formula  system  functional  remark  kinetic energy of the atoms that stay (at the run's end, after 700 fs) [eV]  gain in potential energy (at the run's end, after 700 fs) [eV]  energy carried off by the damping that stands for the surrounding solid (at the run's end, after 700 fs) [eV]
Si(100)-(2×1), with one H on each dimer atom, after 6.8 exchanges per nm² of H for Cl  one impact of a neutral 25 eV Ar atom, incident along the normal, on a line that passes 1.95 Å from Cl 1.9 Å above the top and 1.23 Å from Si 2.5 Å below the top, slab at 0 K  r²SCAN molecular dynamics  one trajectory, not a mean  4.67  7.76  11.59